Simulation summary

Q: What does r2SCAN+U give for ZnCr2O6 (space group C2/m)?
A: The largest sphere-integrated spin magnetic moment is 0.81 μ_B.

Q: What does r2SCAN give for orthorhombic MnSiON (space group Pca2_1)?
A: The largest sphere-integrated spin magnetic moment is 3.60 μ_B and the E(best non-AM order) − E(best AM order) is -0.7 meV per magnetic atom.